DFT results

When an aluminum interstitial in diamond cubic silicon [Fd3̄m, No. 227] is calculated with HSE, the shortest Al–Si bond length, q = +2 is 2.47 angstrom.